When a neutral Al-on-As antisite in zinc-blende AlAs in F-43m (54-atom cell) is calculated with DFT-PBE, the highest spin magnetic moment among all atomic sites is 0.190 μB.
We ran DFT-PBE on a (110)-oriented VNiSi surface in F-43m, No. 216 (7.7 Å thick film) and found that its highest spin magnetic moment among all atomic sites is 0.001 μB.
When a (010)-oriented HfVO4 surface in Cmmm, No. 65 (6.6 Å thick film) is calculated with HSEsol, the highest spin magnetic moment among all atomic sites is 0.795 μB.
When spinel Co2AlO4 is calculated with DFT-r2SCAN, the highest spin magnetic moment among all atomic sites is 2.904 μB.